DFT results

When ilmenite-type NaNbO3 (space group R-3) is calculated with HSE06+BSE, the binding energy of the lowest direct exciton is 1.266 eV, the energy of the lowest bright exciton is 4.529 eV and the refractive index at 589 nm with excitons is 2.123.
We ran HSE06+BSE on orthorhombic LaYO3 (space group Pnma) (at 9 GPa) (remark: doubtful) and found that its binding energy of the lowest direct exciton is 0.579 eV, its energy of the lowest bright exciton is 5.881 eV and its refractive index at 589 nm with excitons is 2.091.
When YGaF6 (space group Fm-3m) (+1% biaxial strain in the (001) plane) is calculated with HSE06+BSE, the binding energy of the lowest direct exciton is 2.218 eV, the energy of the lowest bright exciton is 7.098 eV and the refractive index at 589 nm with excitons is 1.486.
We ran G0W0+BSE on cubic cesium lithium aluminum chloride (Cs2LiAlCl6) (space group #225) (at p = 0.5 GPa) and found that its binding energy of the lowest direct exciton is 0.834 eV and its refractive index at 589 nm with excitons is 1.771.